Computed values

compound & space group & system & functional & remark & result \\
\hline
Nb10Ga7 & P-31m & - & DFT-PBEsol & - & volume 16.5 Å³ per atom \\
CoTi$_{2}$S$_{4}$ & C2/m, monoclinic & at 6 GPa & DFT (r2SCAN) & - & volume 14.8 Å³ per atom \\
Ba$_{2}$TiRuO$_{6}$ & P4/mmm, tetragonal & - & optPBE-vdW & - & volume 13.1 Å³ per atom \\
K$_{2}$TaBr$_{6}$ & Fm$\bar{3}$m, cubic & +1.2% axial strain in the [110] direction & hybrid DFT (HSE06) & doubtful: the cell isn't fully relaxed & density of states within about 0.2 eV of the Fermi level 0.538 states/eV per atom; energy relative to the unstrained cell -3.704 meV/atom; uniaxial stress, positive in tension 0.480 GPa \\
CsPdO$_{6}$I & P312, trigonal & - & DFT-PBEsol & - & calculated smallest direct gap 1.651 eV \\
MgPb$_{3}$S$_{2}$SeTe & I4mm, tetragonal & uniaxial [110] strain of +1.6%, laterally clamped & DFT (r2SCAN) & - & mean distance to the nearest neighbour 2.776 Å; shortest distance from Mg to its first shell of neighbours 2.462 Å; longest distance from Mg to its first shell of neighbours 2.582 Å \\
AuCuF6 & R-3 & - & SevenNet-l3i5 (machine-learned potential) & - & shear modulus (Hill average) 12.42 GPa; Young's modulus (Hill average) 31.75 GPa; elastic constant C11 35.06 GPa; elastic constant C12 7.86 GPa; elastic constant C13 23.36 GPa; elastic constant C33 57.78 GPa \\
Mn$_{2}$Mo & P6$_{3}$/mmc, hexagonal & - & DFT-PBEsol & - & density 9.526 g/cm³; mean distance to the nearest neighbour 2.429 Å; lattice constant a 4.652 Å; lattice constant c 7.658 Å; mean distance from the Mn site to its 6 nearest neighbours 2.344 Å \\
MgGaF$_{5}$ & P$\bar{1}$, triclinic & - & DFT-PBEsol & - & shear modulus (Hill average) 29.62 GPa; Young's modulus (Hill average) 69.88 GPa; longitudinal speed of sound in a polycrystal 4.598 km/s; transverse speed of sound in a polycrystal 2.873 km/s; elastic Debye temperature 406.1 K \\
C$_{10}$H$_{10}$F$_{6}$IN$_{2}$P & C2/m, monoclinic & - & HSE06+D3 & doubtful & mean electron mass 2.41 electron masses \\
La$_{5}$AgS$_{8}$ & I$\bar{4}$, tetragonal & (100) plane strained biaxially by -0.8% & hybrid DFT (HSE06) & - & mean electron mass 0.69 electron masses \\
In$_{3}$Sn$_{4}$ & C2/m, monoclinic & - & DFT-PBEsol & - & density 6.823 g/cm³; mean distance to the nearest neighbour 3.045 Å; lattice constant a 7.772 Å; lattice constant b 4.412 Å; lattice constant c 11.93 Å; β of the conventional cell 102.9 ° \\
cubic perovskite SrSiO$_{3}$ & - & - & DFT-PBEsol & - & hole mass (harmonic mean over directions) 0.860 m_e \\
Pb$_{7}$SnSe$_{8}$ & Fm$\bar{3}$m, cubic & - & Hartree-Fock & - & calculated band gap 4.66 eV \\
C$_{26}$H$_{12}$Se$_{8}$ & P$\bar{1}$, triclinic & - & HSE06+D3(BJ) & - & calculated smallest direct gap 2.312 eV; hole mass (harmonic mean over directions) 1.917 m_e \\
Cs2Ru4As3P & Amm2 & - & DFT-PBEsol & - & density of states within about 0.2 eV of the Fermi level 0.608 states/eV per atom \\